Simulation summary

- La2Ag [I4/mmm]: DFT (r2SCAN) C11 61.0 GPa, C12 23.8 GPa, C13 27.4 GPa, C33 52.4 GPa, C44 25.2 GPa, C66 18.4 GPa
- triclinic Ti4V [P-1]: DFT (r2SCAN) C24 7.4 GPa, C25 -15.9 GPa, C26 -4.0 GPa, C34 -7.4 GPa, C35 1.9 GPa, C36 15.0 GPa
- BaCa2VF8 [P2/m]: r2SCAN+U C46 -1.4 GPa
- monoclinic Ag2PS5 [Cm]: r2SCAN+rVV10 C11 18.0 GPa, C12 8.1 GPa, C13 12.7 GPa, C22 93.6 GPa, C23 33.4 GPa, C33 56.9 GPa
- monoclinic Y3Au2In4 [C2/m]: DFT (r2SCAN) C11 115 GPa, C12 76.0 GPa, C13 33.4 GPa, C22 141 GPa, C23 59.1 GPa, C33 119 GPa
- orthorhombic ScMgInGa [Pmmm]: DFT (r2SCAN) C44 59.2 GPa, C55 56.1 GPa, C66 52.2 GPa
- orthorhombic Ti4ZnN2 [Cmcm]: DFT (r2SCAN) C44 105 GPa, C55 141 GPa, C66 163 GPa
- tetragonal RuRh5Pt2 [I4/mmm]: DFT (r2SCAN) C11 446 GPa, C12 216 GPa, C13 203 GPa, C33 433 GPa, C44 161 GPa, C66 202 GPa
- tetragonal Ti2SiSb3 [P-4m2]: DFT (r2SCAN) C11 190 GPa, C12 70.4 GPa, C13 46.5 GPa, C33 215 GPa, C44 60.5 GPa, C66 99.4 GPa
- monoclinic C3H6BiI2NS2 [C2/c]: r2SCAN+rVV10 C46 0.7 GPa
- tetragonal Ba2FeO3Br [P4/nmm]: r2SCAN+U+rVV10 C11 123 GPa, C12 74.1 GPa, C13 36.9 GPa, C33 55.8 GPa, C44 33.8 GPa, C66 77.3 GPa
- monoclinic NpSe2Cl2 [C2/m]: r2SCAN+rVV10 C44 6.5 GPa, C55 7.9 GPa, C66 16.3 GPa, C15 -0.3 GPa, C25 1.6 GPa, C35 0.9 GPa
- orthorhombic YNiZn2 [Cmcm]: DFT (r2SCAN) C11 130 GPa, C12 72.1 GPa, C13 105 GPa, C22 121 GPa, C23 56.9 GPa, C33 120 GPa
- Zr2Rh2Ga3 [C2/m]: DFT (r2SCAN) C44 96.6 GPa, C55 79.5 GPa, C66 54.5 GPa, C15 10.6 GPa, C25 -16.5 GPa, C35 18.3 GPa
- orthorhombic Hf4PtCu [Cmmm]: DFT (r2SCAN) C44 74.0 GPa, C55 74.3 GPa, C66 74.5 GPa
- orthorhombic Sc6PdAl5 [Cmmm]: DFT (r2SCAN) C44 75.5 GPa, C55 81.4 GPa, C66 12.6 GPa
- monoclinic RhTi2S4 [C2/m]: DFT (r2SCAN) C46 8.7 GPa
- Ti6NS2 [C2/m]: DFT (r2SCAN) C11 185 GPa, C12 137 GPa, C13 133 GPa, C22 298 GPa, C23 103 GPa, C33 298 GPa
- tetragonal Ba2Ga7Ge [P-4m2]: DFT (r2SCAN) C11 82.8 GPa, C12 44.9 GPa, C13 34.2 GPa, C33 97.3 GPa, C44 50.4 GPa, C66 37.2 GPa
- rhombohedral Pd3AuGa4 [R3]: DFT (r2SCAN) C11 208 GPa, C12 102 GPa, C13 102 GPa, C33 217 GPa, C44 57.7 GPa, C14 4.8 GPa
- orthorhombic Y3InS6 [Cmc21]: DFT (r2SCAN) C44 25.2 GPa, C55 25.6 GPa, C66 22.1 GPa
- rhombohedral La2IrTe [R-3m]: r2SCAN+rVV10 C11 111 GPa, C12 46.1 GPa, C13 52.1 GPa, C33 110 GPa, C44 34.6 GPa, C14 11.2 GPa
- monoclinic SnTe5 [C2/m]: r2SCAN+rVV10 C44 20.5 GPa, C55 11.7 GPa, C66 9.6 GPa, C15 0.4 GPa, C25 1.6 GPa, C35 -8.1 GPa
- orthorhombic VCrRhIr [Pmmm]: DFT (r2SCAN) C11 387 GPa, C12 184 GPa, C13 199 GPa, C22 338 GPa, C23 171 GPa, C33 349 GPa
- monoclinic Bi2OF4 [C2/c]: DFT (r2SCAN) C44 34.3 GPa, C55 35.5 GPa, C66 23.0 GPa, C15 4.2 GPa, C25 -8.0 GPa, C35 6.4 GPa
- tetragonal Ba2Au3InBi4 [P-4m2]: r2SCAN+rVV10 C11 66.4 GPa, C12 52.8 GPa, C13 49.6 GPa, C33 70.8 GPa, C44 17.8 GPa, C66 13.4 GPa
- monoclinic FeSbSe [P21/c]: DFT (r2SCAN) C11 249 GPa, C12 53.3 GPa, C13 53.2 GPa, C22 270 GPa, C23 42.2 GPa, C33 246 GPa
- monoclinic NaSm2IrO6 [P21/c]: DFT (r2SCAN) C46 -4.2 GPa
- monoclinic C4H10Cl4O2W [Cc]: r2SCAN+rVV10 C46 -2.2 GPa
- monoclinic C2H2N6 [P21/c]: r2SCAN+rVV10 C11 24.9 GPa, C12 6.5 GPa, C13 17.0 GPa, C22 123 GPa, C23 28.0 GPa, C33 49.2 GPa
- orthorhombic SrCu2Si [Pmmn]: DFT (r2SCAN) C11 165 GPa, C12 40.5 GPa, C13 33.1 GPa, C22 83.3 GPa, C23 50.9 GPa, C33 105 GPa
- tetragonal EuIrAl4Si2 [P4/mmm]: DFT (r2SCAN) C11 174 GPa, C12 61.8 GPa, C13 72.8 GPa, C33 160 GPa, C44 64.8 GPa, C66 50.1 GPa